{"compound": "substitutional hydrogen on an oxygen site, H_O, in amorphous indium gallium zinc oxide (In:Ga:Zn = 5:1:3)", "system": "mean over sites", "method": "HISS", "remark": "a learned potential made the glass; not checked against measurements; leaves out levels buried in the valence band, so may be too shallow; some of its traps are shallow in r2SCAN, and may ionise in a larger cell", "filled KS defect level vs. CBM, q = -1 [eV]": -1.23}
{"compound": "substitutional hydrogen on an oxygen site, H_O, in amorphous indium gallium zinc oxide (In:Ga:Zn = 2:3:1)", "system": "mean over 6 sites with 1 In + 2 Ga around the site", "method": "HSE06", "remark": "a learned potential made the glass; not checked against measurements; leaves out levels buried in the valence band; some of its traps are shallow in r2SCAN, and may ionise in a larger cell", "filled KS defect level vs. CBM, q = -1 [eV]": -1.18}
{"compound": "an O vacancy in amorphous InGaZnO4 of low density (5.53 g/cm³)", "system": "mean over sites", "method": "r²SCAN", "remark": "a learned potential made the glass; probably too shallow; leaves out levels buried in the valence band, so may be too shallow; some of its traps are shallow in r2SCAN, and may ionise in a larger cell", "filled KS defect level vs. CBM, q = 0 [eV]": -0.76}
{"compound": "oxygen vacancy in amorphous In–Ga–Zn–O (In:Ga:Zn = 4:1:1)", "system": "mean over 4 sites with 3 In + 1 Zn around the O site", "method": "HSE06", "remark": "a learned potential made the glass; probably too shallow; leaves out levels buried in the valence band; some of its traps are shallow in r2SCAN, and may ionise in a larger cell", "filled KS defect level vs. CBM, q = 0 [eV]": -0.56}
{"compound": "V_O defect in amorphous In-Zn oxide, In/Zn = 1/5", "system": "mean over 4 sites with 2 In + 2 Zn around the O site", "method": "HSE06", "remark": "a learned potential made the glass; probably too shallow; leaves out levels buried in the valence band; some of its traps are shallow in r2SCAN, and may ionise in a larger cell", "filled KS defect level vs. CBM, q = 0 [eV]": -0.91}
{"compound": "V_O defect in amorphous In-Zn oxide, In/Zn = 2/1", "system": "mean over 7 sites with 3 In around the O site", "method": "HSE06", "remark": "a learned potential made the glass; probably too shallow; leaves out levels buried in the valence band; some of its traps are shallow in r2SCAN, and may ionise in a larger cell", "filled KS defect level vs. CBM, q = 0 [eV]": -0.87}
{"compound": "an O vacancy in amorphous In-Ga oxide (In:Ga = 2:1)", "system": "mean over sites", "method": "HSE06", "remark": "a learned potential made the glass; probably too shallow; leaves out levels buried in the valence band, so may be too shallow; some of its traps are shallow in r2SCAN, and may ionise in a larger cell", "filled KS defect level vs. CBM, q = 0 [eV]": -0.99}
{"compound": "O vacancy with one H inside, in amorphous GaZnO (cation ratio Ga:Zn = 1:1)", "system": "mean over sites", "method": "r²SCAN", "remark": "a learned potential made the glass; not checked against measurements; leaves out levels buried in the valence band, so may be too shallow; some of its traps are shallow in r2SCAN, and may ionise in a larger cell", "filled KS defect level vs. CBM, q = -1 [eV]": -0.84}